Calculated properties

Q: What does HSE06 on r²SCAN geometries give for an In atom (neighbours O at 2.10, 2.12, 2.20 and 2.33 Å; nearest metal Zn at 3.15 Å; 2.35 Å from the defect) with the most spin in its sphere at an O vacancy holding one H (charge 0; as H on metal; the missing O was bonded to 1 In, 1 Ga and 1 Zn; nearest metals Ga at 1.9 Å, Zn at 2.3 Å, In at 2.3 Å, Zn at 2.7 Å and In at 3.2 Å) in a-InGaZnO4 at a low density of 5.24 g/cm³ (remark: a learned potential made the glass; it may ionize in a larger cell; this form is never the stable one in HSE06)?
A: The net s spin on the atom (in its PAW sphere) is 0.250 electrons, the net p spin on the atom (in its PAW sphere) is 0.083 electrons and the net d spin on the atom (in its PAW sphere) is 0.001 electrons.